crystal & symmetry & theory & vib. free energy (50 K) [meV per atom] & vib. free energy (100 K) [meV per atom] & vib. free energy (200 K) [meV per atom] & vib. free energy (298 K) [meV per atom] & vib. free energy (600 K) [meV per atom] & vib. free energy (1000 K) [meV per atom] \\
\hline
BaCa$_2$Sb$_2$ & P-3m1 & r2SCAN+rVV10 & 21 & 14 & -13 & -51 & -214 & -489 \\
Sr2Zr3O8 & C2/m & r²SCAN & 61 & 59 & 50 & 32 & -59 & -236 \\
Y$_2$Zn$_{17}$ & R-3m & r²SCAN & 26 & 21 & 0.0 & -33 & -178 & -430 \\
Na$_{10}$SrSn$_{12}$ & I-43m & r²SCAN & 18 & 11 & -19 & -60 & -230 & -516 \\